{"formula": "α-cristobalite SiO2(101) with 4.9 single silanols per nm²", "case": "etch step (*NH)SiF(CH3)2 + HF(g) → *NH2 + SiF2(CH3)2(g) (HF breaking the last Si-N back bond), 1.63 nm² cell", "xc": "transition-state theory on HSE06-D3(BJ)//r2SCAN+rVV10", "remark": "r2SCAN+rVV10 missed its lab check on barriers", "log10 reaction rate (s⁻¹ per free site, from gas, 1 Torr, 25 °C)": -2.0, "log10 reaction rate (s⁻¹ per free site, from gas, 1 Torr, 250 °C)": 0.0, "log10 reaction rate (s⁻¹ per free site, from gas, 1 Torr, 600 °C)": 1.2, "common logarithm of the rate coefficient in s⁻¹ for crossing the barrier from the adsorbed state at 25 °C": 2.5, "common logarithm of the rate coefficient in s⁻¹ for crossing the barrier from the adsorbed state at 250 °C": 6.6, "common logarithm of the rate coefficient in s⁻¹ for crossing the barrier from the adsorbed state at 600 °C": 8.8}